1. Ti<sub>6</sub>Zn<sub>5</sub>Sn (Cmmm, No. 65): DFT (r2SCAN) Ti-site μ<sub>spin</sub> magnitude (incl. SOC) 0.81 Bohr magnetons
2. Na<sub>2</sub>CmF<sub>6</sub> (P-3, No. 147): DFT (r2SCAN) Cm-site μ<sub>spin</sub> magnitude (incl. SO coupling) 5.35 Bohr magnetons, total spin magnetization with SOC 5.79 μB per formula unit
3. Mn<sub>2</sub>Pd<sub>3</sub>Au<sub>4</sub> (C2/m, No. 12): DFT (r2SCAN) Mn-site μ<sub>spin</sub> magnitude (incl. SOC) 4.25 Bohr magnetons
4. La<sub>2</sub>MnPd<sub>3</sub>Sb<sub>4</sub> (P-4m2, No. 115): DFT (r2SCAN) Mn-site μ<sub>spin</sub> magnitude (incl. SOC) 4.00 Bohr magnetons
5. KUOS2 (P21/m): r2SCAN+rVV10 U-site μ<sub>spin</sub> magnitude (incl. SOC) 0.74 Bohr magnetons
6. Ba<sub>2</sub>YHfO<sub>6</sub> (Fm-3m, No. 225): DFT (r2SCAN) O-site μ<sub>spin</sub> magnitude (incl. SOC) 0.17 Bohr magnetons, total spin magnetization with SOC 0.99 μB per formula unit
7. CaNpS<sub>3</sub> (Pnma, No. 62): DFT (r2SCAN) Np-site μ<sub>spin</sub> magnitude (incl. SOC) 2.78 Bohr magnetons, total spin magnetization with SOC 2.87 μB per formula unit
8. UNpZr<sub>2</sub>N<sub>4</sub> (P2/m, No. 10): DFT (r2SCAN) U-site μ<sub>spin</sub> magnitude (incl. SOC) 1.28 Bohr magnetons, Np-site μ<sub>spin</sub> magnitude (incl. SOC) 2.74 Bohr magnetons, total spin magnetization with SOC 4.87 μB per formula unit